Relaxed structures from a DFT study of the Se vacancy at the Se core of the 30° Shockley partial in ZnSe (F-43m)

They can include metastable forms and reference structures, such as a clean host or a free molecule. Learned potentials proposed many of the starting structures, and made any amorphous part.

The defect in the dipole's cell (Se287Zn288, charge +3, net moment 1 μB), relaxed in r2SCAN:
575
Lattice="21.4935 -19.6491 0.9503 20.2659 19.6491 -1.1305 0 0 16.0278" pbc="T T T"
Se 11.011 9.393 -0.509
Zn 27.241 10.238 -0.548
Se 27.228 12.686 -0.521
Se 15.709 6.13 -0.353
Zn 24.966 6.965 -0.419
Se 17.993 9.395 -0.371
Se 24.942 9.41 -0.445
Zn 13.337 10.202 -0.422
Zn 20.307 10.211 -0.379
Se 13.351 12.67 -0.426
Se 20.307 12.668 -0.362
Zn 15.68 13.473 -0.362
Zn 22.616 13.489 -0.411
Zn 22.74 3.684 -0.26
Se 22.674 6.13 -0.347
Zn 18.027 6.941 -0.332
Se 22.658 15.948 -0.335
Zn 18.056 16.765 -0.28
Se 20.45 2.854 -0.229
Se 25.243 -0.43 -0.064
Zn 20.615 0.408 -0.079
Zn 27.489 0.46 -0.09
Se 23.114 -3.688 0.095
Zn 25.425 -2.888 0.129
Se 30.2 -3.627 0.239
Zn 11.576 -2.903 0.209
Se 27.865 -6.955 0.269
Zn 30.183 -6.126 0.341
Zn 9.28 -6.186 0.424
Se 9.252 -3.702 0.403
Zn 32.55 -2.908 0.575
Se 37.221 -3.712 0.656
Zn 4.7 -2.896 0.693
Se 32.77 -0.412 0.848
Se 39.68 -0.424 0.796
Zn 37.401 0.427 0.848
Se 4.966 -0.431 0.872
Zn 2.607 0.412 0.937
Se 37.592 2.874 1.052
Zn 5.148 3.671 1.23
Zn 33.088 3.796 1.192
Se 33.072 6.215 1.251
Zn 30.741 0.669 1.4
Se 30.76 3.035 1.445
Zn 28.417 7.018 1.442
Se 28.411 9.449 1.442
Zn 7.525 6.905 1.462
Zn 26.045 13.444 1.506
Se 9.916 2.801 1.573
Se 12.198 6.12 1.581
Se 26.138 6.155 1.581
Zn 14.531 6.933 1.64
Se 14.503 9.391 1.59
Se 21.465 9.391 1.622
Zn 16.826 10.202 1.63
Zn 23.77 10.203 1.566
Se 16.834 12.662 1.64
Se 23.748 12.655 1.588
Zn 19.152 13.48 1.646
Zn 12.278 3.678 1.666
Zn 26.168 3.718 1.661
Se 19.196 6.125 1.677
Zn 21.502 6.942 1.655
Se 19.195 15.938 1.713
Zn 21.506 16.779 1.68
Se 16.969 2.86 1.754
Se 23.905 2.852 1.752
Zn 19.278 3.676 1.763
Se 14.848 -0.41 1.935
Se 21.778 -0.423 1.94
Se 28.708 -0.41 1.938
Zn 17.151 0.416 1.916
Zn 24.064 0.408 1.923
Zn 10.707 0.573 1.942
Se 24.299 -16.788 2.127
Zn 19.649 -15.938 2.136
Se 19.621 -3.68 2.084
Zn 15.011 -2.857 2.101
Zn 21.931 -2.874 2.085
Se 19.708 -13.489 2.206
Zn 22.029 -12.67 2.205
Se 22.046 -10.217 2.216
Zn 17.419 -9.387 2.233
Se 24.356 -6.955 2.202
Se 17.38 -6.939 2.202
Zn 19.694 -6.132 2.171
Se 12.714 -3.707 2.199
Se 26.637 -3.683 2.155
Zn 28.957 -2.896 2.199
Se 26.683 -13.529 2.27
Zn 15.126 -12.633 2.276
Se 15.102 -10.195 2.3
Zn 24.369 -9.417 2.252
Zn 12.753 -6.162 2.284
Zn 26.675 -6.156 2.256
Se 29.027 -10.271 2.356
Zn 10.461 -9.414 2.425
Zn 31.34 -9.431 2.431
Se 10.442 -6.972 2.423
Se 31.35 -6.95 2.365
Zn 33.684 -6.17 2.523
Zn 8.115 -3.501 2.488
Se 33.728 -3.692 2.581
Se 5.768 -3.729 2.715
Zn 36.078 -2.894 2.664
Se 36.236 -0.427 2.84
Zn 40.846 0.428 2.795
Se 1.379 -0.412 2.906
Zn 33.989 0.467 2.874
Zn 5.563 0.54 3.014
Zn 36.482 3.725 3.067
Se 34.159 2.894 3.173
Se 6.34 2.808 3.254
Zn 31.915 7.026 3.268
Se 29.597 6.235 3.433
Zn 29.56 3.824 3.463
Se 8.688 6.046 3.487
Se 11.007 9.385 3.499
Zn 27.236 10.231 3.46
Se 27.232 12.672 3.486
Zn 8.749 3.573 3.582
Zn 11.008 6.914 3.574
Zn 24.963 6.962 3.589
Se 17.988 9.389 3.636
Se 24.937 9.405 3.563
Zn 13.334 10.198 3.587
Zn 20.301 10.202 3.629
Se 13.35 12.668 3.581
Se 20.295 12.656 3.645
Zn 15.679 13.473 3.645
Zn 22.601 13.472 3.608
Se 13.463 2.85 3.698
Se 27.341 2.887 3.669
Zn 15.787 3.673 3.74
Zn 22.736 3.681 3.747
Se 15.705 6.124 3.654
Se 22.671 6.127 3.66
Zn 18.023 6.935 3.675
Se 22.618 15.924 3.669
Zn 18.059 16.77 3.728
Se 20.445 2.852 3.778
Se 18.302 -0.412 3.937
Se 25.246 -0.43 3.942
Zn 13.687 0.404 3.931
Zn 20.602 0.405 3.927
Zn 27.491 0.461 3.916
Se 11.37 -0.441 3.999
Se 20.79 -16.774 4.129
Zn 23.12 -15.948 4.129
Se 16.144 -3.674 4.119
Se 23.117 -3.689 4.103
Zn 18.451 -2.861 4.078
Zn 25.428 -2.888 4.136
Se 23.185 -13.497 4.203
Zn 18.569 -12.66 4.216
Se 18.569 -10.211 4.233
Zn 20.887 -9.401 4.218
Se 20.861 -6.947 4.179
Zn 16.217 -6.125 4.203
Zn 23.177 -6.147 4.195
Se 30.199 -3.628 4.246
Zn 11.555 -2.905 4.179
Se 16.25 -13.481 4.268
Zn 25.515 -12.7 4.268
Se 25.538 -10.238 4.262
Zn 13.942 -9.385 4.311
Zn 27.863 -9.433 4.343
Se 27.864 -6.956 4.275
Se 13.905 -6.94 4.292
Zn 30.182 -6.127 4.348
Se 11.626 -10.19 4.424
Zn 9.301 -6.242 4.472
Se 9.3 -3.796 4.496
Zn 32.549 -2.908 4.582
Se 37.223 -3.712 4.664
Zn 4.642 -2.884 4.776
Se 39.699 -0.418 4.801
Se 32.768 -0.413 4.855
Zn 37.414 0.424 4.854
Se 4.659 -0.44 4.967
Zn 2.409 0.441 4.971
Se 37.593 2.872 5.058
Zn 33.087 3.796 5.196
Zn 5.136 3.65 5.266
Se 33.072 6.215 5.252
Zn 30.739 0.67 5.406
Zn 28.418 7.019 5.45
Se 30.759 3.036 5.45
Zn 7.521 6.904 5.473
Se 28.411 9.449 5.45
Zn 26.061 13.466 5.508
Se 9.962 2.814 5.608
Se 12.207 6.122 5.589
Se 26.138 6.154 5.587
Zn 14.531 6.937 5.648
Se 14.505 9.395 5.598
Se 21.464 9.39 5.63
Zn 16.827 10.202 5.637
Zn 23.768 10.209 5.576
Se 16.832 12.661 5.648
Se 23.757 12.656 5.595
Zn 12.278 3.669 5.686
Zn 26.168 3.717 5.668
Se 19.194 6.123 5.685
Zn 21.5 6.94 5.663
Zn 19.149 13.478 5.656
Se 19.189 15.936 5.724
Zn 21.502 16.769 5.697
Se 7.977 -0.557 5.776
Se 16.962 2.859 5.762
Se 23.905 2.852 5.757
Zn 19.271 3.673 5.77
Se 21.779 -0.424 5.941
Se 28.708 -0.41 5.944
Zn 17.128 0.413 5.923
Zn 24.064 0.407 5.927
Se 14.821 -0.409 5.953
Zn 10.138 0.384 6.02
Se 24.265 -16.773 6.135
Zn 19.65 -15.939 6.141
Se 19.622 -3.681 6.088
Zn 14.978 -2.858 6.116
Zn 21.93 -2.875 6.09
Se 19.71 -13.49 6.212
Zn 22.032 -12.675 6.21
Se 22.047 -10.22 6.222
Zn 17.419 -9.387 6.239
Se 24.357 -6.956 6.208
Se 17.38 -6.939 6.205
Zn 19.693 -6.133 6.176
Se 12.675 -3.675 6.218
Se 26.638 -3.683 6.162
Zn 28.958 -2.896 6.206
Se 26.678 -13.539 6.273
Zn 15.126 -12.634 6.282
Se 15.103 -10.196 6.303
Zn 24.369 -9.417 6.256
Zn 26.676 -6.156 6.262
Zn 12.743 -6.126 6.298
Se 29.025 -10.271 6.36
Zn 10.462 -9.411 6.449
Zn 31.339 -9.431 6.438
Se 31.35 -6.95 6.371
Se 10.447 -6.973 6.473
Zn 33.684 -6.17 6.529
Zn 8.054 -2.834 6.471
Se 33.728 -3.692 6.588
Se 5.794 -3.743 6.713
Zn 36.078 -2.893 6.671
Se 36.236 -0.426 6.844
Zn 40.822 0.43 6.836
Zn 6.111 0.408 6.919
Zn 33.99 0.469 6.878
Se 1.342 -0.421 6.978
Zn 36.482 3.726 7.072
Se 34.158 2.896 7.179
Se 6.336 2.84 7.274
Zn 31.918 7.013 7.274
Se 29.598 6.231 7.439
Zn 8.697 3.607 7.537
Zn 29.56 3.821 7.47
Se 8.695 6.08 7.497
Se 11.012 9.394 7.506
Zn 27.239 10.238 7.467
Se 27.224 12.677 7.495
Zn 11.017 6.923 7.577
Zn 24.964 6.964 7.595
Se 17.992 9.393 7.643
Se 24.94 9.406 7.569
Zn 13.337 10.202 7.594
Zn 20.305 10.209 7.635
Se 13.351 12.671 7.588
Zn 22.614 13.489 7.609
Se 13.467 2.857 7.712
Se 27.34 2.885 7.676
Se 15.707 6.127 7.662
Se 22.672 6.127 7.666
Zn 18.024 6.939 7.682
Se 20.305 12.664 7.651
Zn 15.679 13.473 7.653
Se 22.648 15.943 7.679
Zn 18.054 16.765 7.737
Se 20.447 2.852 7.783
Zn 15.785 3.675 7.753
Zn 22.737 3.681 7.753
Se 18.31 -0.414 7.929
Se 25.245 -0.43 7.948
Zn 13.638 0.415 7.943
Zn 20.607 0.406 7.928
Zn 27.49 0.46 7.923
Se 11.339 -0.424 8.019
Se 20.781 -16.771 8.14
Zn 23.112 -15.942 8.144
Se 16.145 -3.678 8.117
Se 23.116 -3.689 8.109
Zn 18.449 -2.863 8.08
Zn 25.427 -2.888 8.142
Se 23.184 -13.492 8.214
Zn 18.57 -12.66 8.222
Se 18.569 -10.211 8.239
Zn 20.887 -9.401 8.223
Se 20.86 -6.948 8.185
Zn 16.218 -6.127 8.208
Zn 23.177 -6.148 8.201
Zn 11.498 -2.866 8.222
Se 16.25 -13.48 8.274
Zn 25.516 -12.696 8.269
Se 25.538 -10.234 8.266
Zn 13.946 -9.385 8.313
Zn 27.864 -9.431 8.348
Se 27.866 -6.954 8.281
Se 13.91 -6.941 8.289
Se 30.201 -3.626 8.253
Se 11.636 -10.208 8.429
Zn 30.183 -6.125 8.354
Se 9.207 -3.685 8.449
Zn 9.252 -6.134 8.461
Zn 32.551 -2.907 8.59
Se 37.219 -3.713 8.671
Zn 4.692 -2.877 8.742
Se 39.673 -0.423 8.823
Se 4.862 -0.419 8.864
Se 32.773 -0.412 8.863
Zn 2.567 0.433 8.948
Zn 37.396 0.428 8.867
Se 37.589 2.874 9.066
Zn 33.088 3.795 9.205
Zn 5.135 3.68 9.254
Se 33.073 6.214 9.263
Zn 30.742 0.669 9.415
Se 30.76 3.035 9.458
Zn 7.521 6.92 9.477
Zn 28.417 7.016 9.455
Se 28.411 9.445 9.455
Zn 26.057 13.466 9.514
Se 9.93 2.803 9.587
Se 12.203 6.116 9.596
Se 26.138 6.152 9.594
Se 14.506 9.394 9.604
Se 21.465 9.391 9.635
Zn 16.828 10.204 9.644
Zn 23.769 10.208 9.579
Se 23.755 12.655 9.601
Zn 12.256 3.658 9.685
Zn 26.167 3.716 9.674
Se 19.198 6.126 9.691
Zn 14.527 6.934 9.654
Zn 21.502 6.943 9.668
Se 16.836 12.664 9.654
Zn 19.154 13.482 9.66
Se 19.196 15.94 9.729
Zn 21.509 16.78 9.692
Se 16.974 2.861 9.767
Se 23.904 2.851 9.764
Zn 19.279 3.677 9.776
Se 14.858 -0.413 9.927
Se 21.778 -0.424 9.946
Zn 17.152 0.415 9.917
Zn 24.064 0.407 9.933
Se 28.709 -0.409 9.951
Zn 10.197 0.389 10.032
Se 24.281 -16.771 10.138
Zn 19.645 -15.936 10.15
Se 19.62 -3.681 10.093
Zn 14.979 -2.859 10.111
Zn 21.929 -2.875 10.096
Se 19.709 -13.487 10.22
Zn 22.031 -12.669 10.219
Se 22.047 -10.216 10.23
Zn 17.419 -9.387 10.246
Se 24.357 -6.954 10.215
Se 17.38 -6.94 10.212
Zn 19.693 -6.133 10.183
Se 12.684 -3.694 10.204
Se 26.637 -3.682 10.169
Zn 28.958 -2.895 10.213
Se 26.678 -13.513 10.28
Zn 15.127 -12.633 10.289
Se 15.103 -10.195 10.31
Zn 24.371 -9.416 10.262
Zn 26.676 -6.156 10.269
Zn 12.741 -6.14 10.294
Se 29.026 -10.257 10.369
Zn 10.46 -9.411 10.434
Zn 31.342 -9.425 10.444
Se 10.441 -6.976 10.424
Se 31.352 -6.945 10.378
Zn 33.686 -6.167 10.537
Zn 8.097 -2.971 10.527
Se 33.73 -3.689 10.596
Se 5.792 -3.745 10.722
Zn 36.08 -2.892 10.68
Se 8.104 -0.573 10.844
Zn 40.853 0.428 10.82
Se 1.382 -0.41 10.934
Se 36.237 -0.426 10.861
Zn 5.91 0.437 10.934
Zn 33.99 0.468 10.891
Zn 36.483 3.725 11.082
Se 34.159 2.895 11.189
Se 6.309 2.85 11.268
Zn 31.915 7.023 11.28
Se 29.597 6.234 11.447
Zn 8.687 3.598 11.519
Zn 29.56 3.823 11.477
Se 8.691 6.074 11.499
Se 11.012 9.395 11.512
Zn 27.234 10.226 11.471
Se 27.229 12.661 11.496
Zn 11.013 6.923 11.578
Zn 24.963 6.96 11.601
Se 17.993 9.396 11.65
Se 24.935 9.401 11.576
Zn 13.338 10.204 11.599
Zn 20.306 10.209 11.641
Se 13.354 12.673 11.595
Zn 22.61 13.483 11.612
Se 13.483 2.861 11.708
Se 27.34 2.886 11.683
Se 15.713 6.134 11.667
Se 22.671 6.127 11.674
Zn 18.029 6.942 11.687
Se 20.302 12.663 11.658
Zn 15.683 13.476 11.658
Se 22.634 15.936 11.681
Zn 18.065 16.771 11.744
Se 20.448 2.853 11.792
Zn 15.796 3.684 11.752
Zn 22.738 3.681 11.76
Se 18.314 -0.412 11.938
Zn 13.747 0.423 11.928
Zn 20.611 0.406 11.935
Zn 27.489 0.461 11.929
Se 11.489 -0.443 11.996
Se 25.244 -0.43 11.955
Se 20.785 -16.772 12.144
Zn 23.115 -15.943 12.14
Se 16.144 -3.678 12.119
Se 23.115 -3.689 12.115
Zn 18.45 -2.861 12.086
Zn 25.427 -2.888 12.149
Se 23.185 -13.491 12.22
Zn 18.571 -12.66 12.231
Se 18.57 -10.211 12.247
Zn 20.888 -9.401 12.233
Se 20.861 -6.947 12.193
Zn 16.216 -6.127 12.213
Zn 23.177 -6.147 12.208
Zn 11.542 -2.888 12.215
Se 16.251 -13.48 12.282
Zn 25.514 -12.689 12.277
Se 25.537 -10.228 12.276
Zn 13.942 -9.386 12.32
Se 27.865 -6.95 12.29
Se 13.905 -6.943 12.293
Se 30.199 -3.625 12.26
Se 11.626 -10.195 12.432
Zn 27.863 -9.426 12.357
Zn 30.183 -6.124 12.362
Zn 9.29 -6.246 12.456
Se 9.298 -3.828 12.459
Zn 32.549 -2.907 12.597
Se 37.228 -3.709 12.679
Zn 4.666 -2.868 12.73
Se 39.71 -0.417 12.827
Se 4.74 -0.414 12.903
Se 32.767 -0.412 12.87
Zn 37.423 0.424 12.874
Zn 2.482 0.443 12.964
Se 37.596 2.873 13.074
Zn 5.122 3.68 13.25
Zn 33.087 3.797 13.211
Se 33.071 6.215 13.267
Zn 30.738 0.67 13.421
Se 30.759 3.036 13.465
Zn 7.521 6.914 13.479
Zn 28.417 7.017 13.465
Se 28.411 9.447 13.465
Zn 26.063 13.462 13.507
Se 9.965 2.831 13.57
Se 12.212 6.13 13.598
Se 26.138 6.153 13.601
Se 14.509 9.4 13.611
Se 21.466 9.394 13.643
Zn 23.77 10.211 13.586
Se 23.76 12.66 13.606
Zn 12.287 3.678 13.678
Zn 26.168 3.716 13.682
Se 19.198 6.128 13.698
Zn 14.536 6.942 13.658
Zn 21.504 6.945 13.676
Zn 16.831 10.207 13.65
Se 16.837 12.666 13.662
Zn 19.155 13.483 13.667
Se 19.202 15.941 13.739
Zn 21.516 16.774 13.701
Se 16.973 2.863 13.775
Se 23.905 2.852 13.772
Zn 19.28 3.679 13.784
Se 14.885 -0.415 13.95
Zn 10.295 0.428 13.921
Zn 17.176 0.42 13.936
Zn 24.064 0.407 13.941
Se 8.111 -0.574 14.023
Se 21.779 -0.423 13.956
Se 28.706 -0.409 13.959
Se 24.265 -16.766 14.146
Se 19.621 -3.68 14.099
Zn 14.999 -2.864 14.124
Zn 21.93 -2.874 14.103
Zn 19.653 -15.941 14.158
Se 19.711 -13.491 14.229
Zn 22.034 -12.675 14.227
Se 22.047 -10.22 14.239
Se 24.356 -6.954 14.224
Se 17.379 -6.939 14.217
Zn 19.693 -6.132 14.189
Se 12.7 -3.698 14.224
Se 26.636 -3.682 14.177
Zn 28.957 -2.896 14.22
Se 26.675 -13.516 14.29
Zn 15.126 -12.634 14.295
Se 15.102 -10.196 14.315
Zn 17.418 -9.387 14.252
Zn 24.369 -9.416 14.273
Zn 26.675 -6.155 14.278
Zn 12.754 -6.147 14.306
Se 29.026 -10.262 14.376
Zn 31.341 -9.427 14.45
Se 31.351 -6.947 14.385
Zn 8.086 -2.954 14.398
Zn 10.464 -9.423 14.458
Se 10.454 -6.986 14.463
Zn 33.686 -6.168 14.543
Se 33.729 -3.691 14.602
Se 5.801 -3.74 14.701
Zn 36.079 -2.892 14.684
Zn 6.053 0.439 14.838
Se 36.236 -0.426 14.858
Zn 40.863 0.425 14.851
Zn 33.99 0.47 14.892
Se 1.399 -0.417 14.983
Zn 36.483 3.726 15.087
Se 34.159 2.896 15.194
Se 6.332 2.844 15.26
Zn 31.917 7.012 15.289
Zn 8.692 3.601 15.482
Zn 29.559 3.821 15.485
Se 8.697 6.069 15.506
Se 29.597 6.232 15.455
Zn 11.018 6.923 15.581
Se 13.47 2.856 15.718
Se 27.339 2.886 15.691
Zn 15.793 3.679 15.762
Zn 13.735 0.416 15.921
Se 11.431 -0.455 15.957
Se 18.319 -0.412 15.959
Se 16.156 -3.68 16.132
Zn 18.461 -2.861 16.095
Se 20.791 -16.774 16.157
Zn 23.12 -15.949 16.156
Se 23.186 -13.498 16.234
Zn 18.569 -12.659 16.236
Zn 20.886 -9.4 16.238
Se 20.859 -6.946 16.2
Zn 16.224 -6.13 16.224
Zn 23.176 -6.147 16.216
Se 16.249 -13.479 16.289
Zn 25.514 -12.694 16.288
Se 18.567 -10.21 16.254
Se 25.538 -10.234 16.286
Zn 13.948 -9.393 16.328
Se 13.915 -6.949 16.304
Se 11.635 -10.207 16.446
Zn 27.864 -9.432 16.365
